Calculated properties

VMoS₂Se₂ (#187) by rSCAN -> density of states within about 0.2 eV of the Fermi level 0.282 states/eV per atom, spin polarisation near the Fermi level -37.43 %, largest spin moment on one atom 1.043 μB
Zr₂Zn₂GaSn (#187) by optPBE-vdW -> density of states within about 0.2 eV of the Fermi level 0.326 states/eV per atom
La₃Sb₂Se (#164) by r2SCAN -> density of states within about 0.2 eV of the Fermi level 0.361 states/eV per atom, Drude plasma energy (mean over directions) 3.090 eV, Drude plasma energy (in the basal plane) 3.275 eV, Drude plasma energy (along c) 2.682 eV, resistivity times mean free path, ρλ (mean over directions) 30.52 10⁻¹⁶ Ω m², resistivity times mean free path, ρλ (in the basal plane) 27.39 10⁻¹⁶ Ω m²
AgBS2 (C2/m) by LDA -> density of states within about 0.2 eV of the Fermi level 0.327 states/eV per atom
PtIr₂Cu₃ (#187), +2.25% biaxial strain in the (0001) plane by r2SCAN -> density of states within about 0.2 eV of the Fermi level 1.160 states/eV per atom, mean in-plane stress, positive in tension 9.395 GPa
TaPt₆Al (#123) by PBEsol -> density of states within about 0.2 eV of the Fermi level 0.205 states/eV per atom, shear modulus (Hill average) 111.7 GPa, Young's modulus (Hill average) 294.1 GPa, elastic constant C11 383.1 GPa, elastic constant C12 212.6 GPa, elastic constant C13 210.2 GPa
RbGaH (R-3m), on the lattice of KGaH by HSE06 -> density of states within about 0.2 eV of the Fermi level 0.035 states/eV per atom
Mg₂LaS₃ (#164) by HSE06 -> density of states within about 0.2 eV of the Fermi level 0.222 states/eV per atom
LaAg₅ (#191) by vdW-DF3-opt1 -> density of states within about 0.2 eV of the Fermi level 0.621 states/eV per atom
Nb2CuCS2 (P3m1), -0.5% biaxial strain in the (11-20) plane by LDA -> density of states within about 0.2 eV of the Fermi level 0.276 states/eV per atom
AlB₃As₄ (#160), at 16 GPa by r2SCAN -> density of states within about 0.2 eV of the Fermi level 0.085 states/eV per atom
WPd₄ (#87), on the lattice of WNi4 by vdW-DF-C09 -> density of states within about 0.2 eV of the Fermi level 0.566 states/eV per atom
TiSnSe₂Te₂ (#12) by LDA -> density of states within about 0.2 eV of the Fermi level 0.460 states/eV per atom
L12 TiPd₃ (#221), +2% biaxial strain in the (001) plane by HSEsol -> density of states within about 0.2 eV of the Fermi level 0.277 states/eV per atom, mean Fermi velocity 3.310 10⁵ m/s, energy relative to the unstrained cell 9.933 meV/atom, mean in-plane stress, positive in tension 5.390 GPa
IrIn6 (P4/mmm), -3% biaxial strain in the (110) plane by PBEsol -> density of states within about 0.2 eV of the Fermi level 0.434 states/eV per atom, mean in-plane stress, positive in tension -2.240 GPa
In4AlN3Sb2 (Imm2) by HISS -> density of states within about 0.2 eV of the Fermi level 0.150 states/eV per atom
ZrAu₂Al (#194) by vdW-DF2 -> density of states within about 0.2 eV of the Fermi level 0.675 states/eV per atom
CaTiPd₂ (#123) by PBEsol+SOC -> density of states within about 0.2 eV of the Fermi level 0.763 states/eV per atom
Ru₃Cu₂Ag (#156), on the lattice of Ru3Ir2Ag by WC -> density of states within about 0.2 eV of the Fermi level 1.061 states/eV per atom, spin polarisation near the Fermi level -1.59 %, largest spin moment on one atom 0.422 μB
quaternary Heusler MnCoNiSn (#216), -1% biaxial strain in the (001) plane by AM05 -> density of states within about 0.2 eV of the Fermi level 0.841 states/eV per atom, mean Fermi velocity 3.345 10⁵ m/s, spin polarisation near the Fermi level -42.47 %, largest spin moment on one atom 3.320 μB, energy relative to the unstrained cell -0.280 meV/atom, mean in-plane stress, positive in tension 0.286 GPa
Ti₃MgC (#221) by GAM -> density of states within about 0.2 eV of the Fermi level 0.609 states/eV per atom, shear modulus (Hill average) 100.1 GPa, Young's modulus (Hill average) 239.4 GPa, elastic constant C11 276.6 GPa, elastic constant C12 58.05 GPa, elastic constant C44 94.46 GPa
Pd₃Ga (#221) by AM05 -> density of states within about 0.2 eV of the Fermi level 0.886 states/eV per atom, mean Fermi velocity 3.281 10⁵ m/s
L12 Pt3Sn (Pm-3m), -1% biaxial strain in the (001) plane by WC -> density of states within about 0.2 eV of the Fermi level 0.305 states/eV per atom, mean Fermi velocity 3.141 10⁵ m/s
W₆PtAg (#200), on the lattice of Nb6PtAg by r2SCAN+rVV10 -> density of states within about 0.2 eV of the Fermi level 0.938 states/eV per atom